Simulation summary

Q: What does RPBE//rev-vdW-DF2 give for the reaction NbCp(CO)* → Nb(CO)* + (Cp)* on Si-terminated NbSi2(10-12) (remark: the surface itself rearranges; the barrier may be too low, as DFT didn't follow the whole path)?
A: The ETS − EIS, with the adsorbed reactant as initial state is 2.75 eV.

Q: What does r2SCAN give for wurtzite AlN alloyed with In at 8.33% of the cation sites ((0001) film, εxx = εyy = -1%, single SQS cell (Al₄₄In₄N₄₈), single ferroelectric domain) (remark: the same calculation in r2SCAN+rVV10 missed its lab check)?
A: The effective thin-film piezoelectric coefficient d33,f (substrate-clamped, along the surface normal) is 3.08 pm/V.

Task: estimate the r²SCAN-D4//ωB97X-D3(BJ) result for the reactant complex of the gas-phase addition Ta((CH3)3CN)(N(CH3)2)3 + N2H4 → Ta((CH3)3CNH)(N(CH3)2)3(NH2NH) (singlet) (remark: not checked against measurements).
Answer: relative enthalpy at 298 K (vs. separated reactants) -42.2 kJ/mol

Task: estimate the r2SCAN result for carbon substituting for silicon paired with the hydrogen interstitial in alpha-quartz SiO₂ (lowest-energy configuration for each charge state) (remark: not checked against measurements).
Answer: lowest principal value of the defect elastic dipole, q = -1, Fermi energy at the valence-band maximum (expansion positive) -6.7 eV, P2 (principal elastic dipole components ordered P1 ≤ P2 ≤ P3, positive = expansive), q = -1, EF = E_VBM -1.1 eV and most positive principal value of the elastic dipole tensor for charge state -1, Fermi level pinned at the VBM (positive for an expansive defect) 7.5 eV

Q: What does optB88-vdW//rev-vdW-DF2 give for the surface step MoO₂I₂* + Al* → MoO₂I* + AlI* on the (321) face of molybdenum (remark: this method puts whole depositions too far uphill)?
A: The ΔE_rxn (species adsorbed separately) is 0.15 eV.

Q: What does r²SCAN-D4/SMD//B3LYP-D4 with no outer waters give for the aqueous conversion of [Bi(NH3)5(H2O)2]³⁺ (distorted pentagonal bipyramidal, singlet) to [Bi(NH3)5]³⁺ (square pyramidal, singlet) (balanced by liquid water) (remark: not checked against measurements)?
A: The standard-state Gibbs free energy change (25 °C) is -5.9 kJ/mol.

Q: What does LAK on r²SCAN geometries give for an O atom (neighbours Ga at 1.88 Å (which has 3 O), Ga at 2.03 Å (5 O), Zn at 2.18 Å (3 O), In at 2.23 Å (5 O); 2.46 Å from the defect) at an O vacancy holding one H (charge -1; as H on metal; the missing O was bonded to 2 Ga and 1 Zn; nearest metals Ga at 1.7 Å, Ga at 1.9 Å, Zn at 2.4 Å, Ga at 2.6 Å and Ga at 3.7 Å) in amorphous In-Ga-Zn-O (In:Ga:Zn = 2:1:1) (remark: such values missed their lab check; a learned potential made the glass; the structure isn't a minimum in HSE06; metals trap two of the electrons, and in HSE06 such forms are almost never as stable as charge +1)?
A: The oxygen-17 quadrupolar coupling C_Q is -2.68 MHz and the EFG asymmetry parameter η is 0.85.

Task: estimate the DD-RSH-CAM + a hydrogenic model with r²SCAN's band mass result for interstitial Zn in In3AlAs4 (P-43m) (an ordered alloy) (remark: a lower state may be missing; spin-orbit coupling matters here, and is left out; this method missed its lab check).
Answer: ε(2+/+) − Ev 1.13 eV, Ec − ε(2+/+) 0.02 eV, ε(+/0) − Ev 1.15 eV and Ec − ε(+/0) 0.00 eV

Task: estimate the transition-state theory on optB88-vdW//r²SCAN+rVV10 result for the reaction [C2H4S2]H* + HfCl4 → [C2H4S2]HfCl3* + HCl at a full inhibitor layer of 1,2-ethanedithiol (bound by ethanedithiol + NH2* → C2H5S2* + NH3; 3.4 per nm²) on amorphous Si₃N₄ surface with 4.3 NH₂ nm⁻² and 4.3 NH nm⁻² (supercell area 1.16 nm², p_gas = 10 Pa) (remark: not checked against measurements; its edge-sharing tetrahedra may be unusually reactive; one patch of a glass that a learned potential made; the reference layer relaxed to a lower form; the slab has a lower form; with estimated vibrations).
Answer: lg(r_net / s⁻¹) per site, competing pathways excluded, T = 150 °C 0.5, lg(r_net / s⁻¹) per site, competing pathways excluded, T = 250 °C 1.0 and lg(r_net / s⁻¹) per site, competing pathways excluded, T = 350 °C 0.8

Q: What does r²SCAN+rVV10//rev-vdW-DF2 give for the reaction CF3C(O)CCO* → CC(CF3)O* + CO* on Ir(211) (remark: not checked against measurements)?
A: The ΔE_rxn (species adsorbed separately) is -1.40 eV.

Q: What does optB88-vdW//rev-vdW-DF2 give for scission of surface-bound CHNH₂ into surface-bound NH₂ and CH on the Hf/N termination of HfN(100) (remark: not checked against measurements; the program warned about an electronic state)?
A: The ΔE_rxn (species adsorbed separately) is -0.59 eV.

Task: estimate the PBEsol result for the band of the symmetric Sn-H stretch of SnH3 bonded to Si (one mode per cell) at the reacting site after the step SnH4(g) → SnH3* + H* (at an adatom and the nearest rest atom (bare Si and bare Si)) on clean Si(111)-2×2 with adatoms (slab model with a cell area of 1.5 nm²) (remark: the product may have lower forms).
Answer: harmonic frequency 1848 cm^-1